Simulation summary

Compound & Symmetry & Theory & net magnetic moment μ [Bohr magnetons per atom] \\
\hline
La2Tc2O7 & Fd-3m & DFT (r2SCAN) & 0.00 \\
monoclinic Ti$_2$ScLi$_3$Se$_6$ & C2/m & DFT (r2SCAN) & 0.17 \\